Simulation summary

According to ωB97M-V//ωB97X-D3(BJ), gaseous HfCpBr2 (name: dibromo(cyclopentadienyl)hafnium) (remark: a ground state's spin is unsure) has a ΔE_relax (anion, neutral geometry → anion geometry) of -0.07 eV.
At the ωB97M-V//ωB97X-D3(BJ) level, gaseous ZrCp(NH2) (name: amido(cyclopentadienyl)zirconium) (remark: a ground state's spin is unsure) shows a ΔE_relax (anion, neutral geometry → anion geometry) of -0.22 eV.
According to ωB97M-V//ωB97X-D3(BJ), gaseous PtF (name: platinum monofluoride) has a ΔE_relax (anion, neutral geometry → anion geometry) of 0.00 eV.
At the ωB97M-V//ωB97X-D3(BJ) level, gaseous MnCl3 (name: manganese trichloride) shows a ΔE_relax (anion, neutral geometry → anion geometry) of -0.73 eV.